At the DFT-r2SCAN level, Nb_{Ti} (site 4 of 4) in Magnéli phase Ti4O7 (1/16 substitution) shows a DOS near E_F (about ±0.4 eV) of 0.469 states/eV per atom, a spin polarization ratio near the Fermi energy of 23.73 %, a cell spin magnetic moment of 3.148 μ_B and a max. atomic spin moment m_s of 0.422 μ_B.
At the DFT-r2SCAN level, a neutral Ba vacancy (next to 3 Se and 4 Te) in BaTeSe (Imm2) (36-atom cell) shows a DOS near E_F (about ±0.4 eV) of 0.244 states/eV per atom.